Computed values

| Compound | System | Method | Remark | Zero-point correction to the forward barrier (with hydrogen) [eV] | Zero-point correction to the forward barrier (with deuterium) [eV] | Zero-point correction to the reverse barrier (with hydrogen) [eV] | Zero-point correction to the reverse barrier (with deuterium) [eV] | Zero-point correction to the reaction energy (with hydrogen) [eV] | Zero-point correction to the reaction energy (with deuterium) [eV] |
|---|---|---|---|---|---|---|---|---|---|
| ordinary Si–Si bond in the vicinity of the interface of nitrided SiO₂ with (001) silicon | 1.2 Å into the Si from interface 1, total charge 0, reaction: Si-Si + HCl → Si-Cl + H-Si | r2SCAN | one path at one site in one model; a route with other bond changes is lower; more than one step, with one saddle converged; only H's modes are counted, with one too many at the saddle; not checked against measurements | -0.038 | -0.027 | -0.035 | -0.025 | -0.003 | -0.002 |